DFT results

HgTeSe2 [C2/m], isolated sheet, 3 layers by r2SCAN+D3(BJ) → electron affinity χ 4.29 eV
AuAlS2 [C2/c], (001) slab, 14.6 Å film by r2SCAN+SOC → calculated direct band gap 1.936 eV
InCrO3 [Pnma], (100) slab, 8.0 Å film by HISS (remark: not the ground state) → net magnetic moment μ 0.60 μB per atom
RhAsS [Pmn21] by DFT-PBEsol → mean atomic volume 16.4 Å3/atom
ZrGeSeTe3 [Cmc21], isolated sheet, 2 layers by rVV10 → electron effective mass 0.44 mₑ
SnGeSe3 [P21/c] by HISS → electron effective mass 0.53 mₑ
InAl3N2As2 [P3m1], (11-20) slab, 7.3 Å film by DFT (r2SCAN) → calculated direct band gap 0.854 eV
chalcopyrite copper aluminum disulfide [I-42d], P_Al, 1 in 8 by MACE-MPA-0 (machine-learned potential) → substitution energy E_sub 3.87 eV